Q: What does MACE-MPA-0 (machine-learned potential) give for Sc2PdAuGa4 in Amm2?
A: The average volume per atom is 17.6 A^3/atom.

Q: What does PBEsol give for Al2ZrO5 in Cmcm?
A: The average volume per atom is 11.1 A^3/atom.

Task: estimate the TPSS result for Mo2Cu3Ni3 in P-6m2 (+3.6% shear, axes [0001] and [11-20]).
Answer: DOS within ~0.2 eV of EF 1.298 states/eV per atom

Q: What does B3LYP give for CdHgZn4Se6 in P3m1?
A: The theoretical Eg^dir is 1.300 eV.

Q: What does mBEEF give for CaMgZnSi2 in I-4m2 (in the CaAgZnSi2 lattice)?
A: The DOS within ~0.2 eV of EF is 0.187 states/eV per atom.

Q: What does PBEsol give for AgPt7 in R-3m (in the AgCu7 lattice)?
A: The DOS within ~0.2 eV of EF is 1.127 states/eV per atom.

Q: What does TASK give for Os2CoGe in F-43m?
A: The magnetic moment per atom is 0.92 μB/atom.

Q: What does LDA give for U2OsC2 in I4/mmm (+3.6% biaxial strain in the (001) plane)?
A: The DOS within ~0.2 eV of EF is 1.665 states/eV per atom, the highest spin moment of any atom is 0.000 μB, the ΔE vs. the undeformed cell is 45.49 meV/atom and the mean in-plane normal stress in the tension-positive convention is 13.35 GPa.